## tetragonal SnZrO4 (I-4m2), (001) in-plane biaxial strain of +2.4%
r²SCAN results
out-of-plane strain ε⊥ for the (001) orientation: -2.675 %

## Sr2Cr3As2O2 (I-4m2), -1% biaxial strain in the (001) plane
r²SCAN results
out-of-plane strain ε⊥ for the (001) orientation: 1.273 %

## tetragonal ordered Sn0.125Si0.875 (I-42m), (001) in-plane biaxial strain of -2%
r²SCAN results
out-of-plane strain ε⊥ for the (001) orientation: 1.514 %

## tetragonal niobium nitride (I4_1md), (001) in-plane biaxial strain of -2.4%
r²SCAN results
out-of-plane strain ε⊥ for the (001) orientation: 1.146 %

## tetragonal NiBaPF (P4/nmm), (001) in-plane biaxial strain of +1.6%
r²SCAN results
out-of-plane strain ε⊥ for the (001) orientation: -1.630 %

## Zn2SSe (P-4m2), +0.8% biaxial strain in the (001) plane
r²SCAN results
out-of-plane strain ε⊥ for the (001) orientation: -0.961 %

## AlPS4 (I-4), +1% biaxial strain in the (001) plane
r²SCAN results
out-of-plane strain ε⊥ for the (001) orientation: -1.064 %

## BaNiSn3 (I4mm), +2% biaxial strain in the (001) plane
r²SCAN results
out-of-plane strain ε⊥ for the (001) orientation: -1.479 %

## tetragonal SnGaKS4 (I-4), (001) in-plane biaxial strain of -0.75%
r²SCAN results
out-of-plane strain ε⊥ for the (001) orientation: 0.880 %

## tetragonal ordered Ga0.5Al0.5N (P-4m2), (001) in-plane biaxial strain of -0.8%
r²SCAN results
out-of-plane strain ε⊥ for the (001) orientation: 0.866 %

## tetragonal Pd3Co (P4/mmm), (001) in-plane biaxial strain of +2%
PBEsol results
out-of-plane strain ε⊥ for the (001) orientation: -2.591 %

## tetragonal AlGaSc2N4 (P4/mmm), (001) in-plane biaxial strain of +2.4%
HSE06 results
out-of-plane strain ε⊥ for the (001) orientation: -1.654 %

## inverse Heusler CoFe2Si (F-43m), (001) in-plane biaxial strain of +1.5%
r²SCAN results
remark: doubtful
out-of-plane strain ε⊥ for the (001) orientation: -1.568 %

## tetragonal tantalum nitride (I4_1md), (001) in-plane biaxial strain of +2.4%
r²SCAN results
out-of-plane strain ε⊥ for the (001) orientation: -1.042 %

## tetragonal AlCuNi2 (I4/mmm), (001) in-plane biaxial strain of +0.5%
r²SCAN results
out-of-plane strain ε⊥ for the (001) orientation: -0.755 %

## tetragonal GaIn2P2As (I-4m2), (001) in-plane biaxial strain of -1.5%
r²SCAN results
out-of-plane strain ε⊥ for the (001) orientation: 1.473 %

## β-cristobalite-type GeO2 (I-42d), +1% biaxial strain in the (001) plane
r²SCAN results
out-of-plane strain ε⊥ for the (001) orientation: -0.870 %

## tetragonal CdRb2F4 (I4/mmm), (001) in-plane biaxial strain of -0.8%
r²SCAN results
out-of-plane strain ε⊥ for the (001) orientation: 0.549 %

## tetragonal NiPtIr2 (I-4m2), (001) in-plane biaxial strain of -0.75%
r²SCAN results
out-of-plane strain ε⊥ for the (001) orientation: 0.707 %

## MoSi2-type Au2Al (I4/mmm), +1% biaxial strain in the (001) plane
r²SCAN results
out-of-plane strain ε⊥ for the (001) orientation: -1.179 %

## tetragonal silver zinc tin sulfide (I-42m), (001) in-plane biaxial strain of +0.5%
HSE06 results
out-of-plane strain ε⊥ for the (001) orientation: -0.603 %

## MoSbBi (I4/mmm), +1% biaxial strain in the (001) plane
r2SCAN+D3(BJ) results
out-of-plane strain ε⊥ for the (001) orientation: -1.358 %

## CuAu-ordered copper indium diselenide, (001) in-plane biaxial strain of -3%
r²SCAN results
out-of-plane strain ε⊥ for the (001) orientation: 3.855 %

## tetragonal Zn2CdMgS4 (P-42m), (001) in-plane biaxial strain of +1%
HSE06 results
out-of-plane strain ε⊥ for the (001) orientation: -1.261 %